beta-brass (CuZn) was studied in r2SCAN meta-GGA, where its near-Fermi-level density of states (DOS, window half-width ≈ 0.2 eV) equals 0.234 states/eV per atom, its average v_F equals 13.43 10⁵ m/s, its unscreened plasma energy averaged over polarisation directions equals 9.900 eV and its direction-averaged ρλ equals 7.112 10⁻¹⁶ Ω m².